{"formula": "CoCu3", "sg": "R-3m, no. 166", "xc": "r²SCAN", "D(E) averaged from about 0.2 eV below to about 0.2 eV above EF [states/eV per atom]": 0.537, "Fermi velocity averaged over the Fermi surface [10⁵ m/s]": 5.415, "spin polarisation near the Fermi level [%]": -43.89, "largest local magnetic moment (spin contribution) [μ_B]": 1.907}